formula & symmetry & functional & frequency of the strongest IR mode [cm-1] & integrated molar absorption coefficient of the strongest IR band [km/mol] & total intensity of the IR-active modes [km/mol] & ω$_{LO}$,max [cm-1] \\
\hline
GaTaO4 & C2/m & r²SCAN & 513 & 1069 & 6114 & 1029 \\
wurtzstannite copper zinc silicon selenide & - & r²SCAN & 387 & 338 & 1377 & 425 \\
Cd$_{2}$SeTe$_{3}$Zn$_{2}$ & C2, No. 5 & r²SCAN+rVV10 and r²SCAN & 171 & 276 & 1152 & 219 \\
BaO$_{2}$Se$_{2}$SrZn$_{2}$ & P3m1, No. 156 & r²SCAN & 535 & 972 & 3389 & 600 \\
Bi2(SO4)(TeO3)2 & C2/c & r²SCAN & 600 & 1830 & 13460 & 1152 \\
V(BF4)F & C2/c & r²SCAN+U and HSE06 & 1045 & 752 & 2813 & 1153 \\
MgO$_{9}$V$_{4}$ & P4/n, No. 85 & r²SCAN+U and HSE06 & 548 & 4561 & 10199 & 1078 \\
α-AlBO$_{4}$Pb & - & r²SCAN & 1248 & 1792 & 6445 & 1361 \\
silicon phosphide & C2/m, No. 12 & r²SCAN+rVV10 and r²SCAN & 470 & 192 & 389 & 547 \\
Ba$_{2}$S$_{2}$SnTe$_{2}$ & P2$_{1}$/m, No. 11 & r²SCAN+rVV10 and r²SCAN & 326 & 254 & 1501 & 359 \\
Ag$_{2}$MnO$_{8}$SrV$_{2}$ & C2/c, No. 15 & r²SCAN+U and HSE06 & 760 & 2186 & 10205 & 923 \\
GaLaMnO$_{5}$ & Pbam, No. 55 & r²SCAN+U and HSE06 & 417 & 1283 & 7122 & 722 \\
Ca2ZrVO6 & P21/c & r²SCAN+U and HSE06 & 249 & 1849 & 15491 & 787 \\
Au$_{2}$Ba$_{5}$O$_{8}$ & I4/mmm, No. 139 & r²SCAN & 481 & 3786 & 8277 & 571 \\
AsIn$_{3}$Se$_{3}$ & Cm, No. 8 & r²SCAN+rVV10 and r²SCAN & 200 & 209 & 1269 & 253 \\
B-tantalum pentoxide & - & r²SCAN & 716 & 1885 & 12626 & 986 \\